Computed values

RbRuO₃ (space group R-3m, No. 166) by TPSS (remark: doubtful: it includes the strain energy of another functional's geometry) → energy of formation -1.2 eV per atom
AgY₂Sc (space group P4/mmm, No. 123) by PET-MAD-S 1.6 (machine-learned potential) → energy of formation -0.1 eV per atom
rock-salt BeTe by HSE06 hybrid DFT (remark: doubtful: it includes the strain energy of another functional's geometry) → energy of formation 0.1 eV per atom
Pb₂GeSi₇ (space group Imm2, No. 44) by MS2 (remark: doubtful: it includes the strain energy of another functional's geometry) → energy of formation 0.3 eV per atom